{"formula": "Cu(100) (clean surface)", "case": "ordered monolayer of the phosphonic acid C18H39O3P (R-PO(OH)2 → RPO3* + H2, R = octadecyl), areal density 5.26 nm⁻², 2-molecule supercell", "xc": "BEEF-vdW on rev-vdW-DF2 geometries", "remark": "this kind of calculation missed its lab check; such changes were mostly too negative", "change in work function on coating [eV]": 0.55}
{"formula": "bare monoclinic WO3(001) substrate", "case": "ordered monolayer of the carboxylic acid C12H24O3 (R-COOH → RCOO* + H*, R = 11-hydroxyundecyl, H* on a surface anion), areal density 1.84 nm⁻², 1-molecule supercell", "xc": "r2SCAN+rVV10 on rev-vdW-DF2 geometries", "remark": "this kind of calculation missed its lab check; such changes were mostly too negative; protons moved, so the layer isn't quite the equation's product", "change in work function on coating (the step in the vacuum level, with no band bending) [eV]": -1.28}
{"formula": "α-quartz SiO2(0001) with a surface concentration of geminal silanols of 9.7 × 10¹⁴ cm⁻²", "case": "ordered monolayer of the silanetriol C11H26O3Si (O-H* + R-Si(OH)3 → O-Si(OH)2R* + H2O, R = undecyl), areal density 4.87 nm⁻², 1-molecule supercell", "xc": "optB88-vdW on rev-vdW-DF2 geometries", "remark": "this kind of calculation missed its lab check; such changes were mostly too negative; the silanes aren't cross-linked; includes a rearrangement of the surface", "change in work function on coating (the step in the vacuum level, with no band bending) [eV]": -1.33}
{"formula": "bare monoclinic ZrO2(-111) substrate", "case": "ordered monolayer of the thiol C2H6S (R-SH → RS* + H*, R = ethyl, H* on a surface anion), areal density 4.51 nm⁻², 2-molecule supercell", "xc": "rev-vdW-DF2", "remark": "this kind of calculation missed its lab check; such changes were mostly too negative; protons moved, so the layer isn't quite the equation's product", "change in work function on coating (the step in the vacuum level, with no band bending) [eV]": -1.44}